compound; symmetry; system; method; remark; computed band gap [eV]
TiZrC2; P-3m1, No. 164; on the lattice of ZrTiN2; PBEsol+DMFT; -; 0.00
Ga7P2As4Sb; R3m, No. 160; -; r2SCAN; doubtful: the gap is so narrow that the bands may be crossed or inverted; 0.14
In6P3AsSb2; P3m1, No. 156; -; r²SCAN0; -; 0.69
chalcopyrite zinc silicon nitride; -; +1% biaxial strain in the (001) plane, other dimensions held; LDA; -; 3.18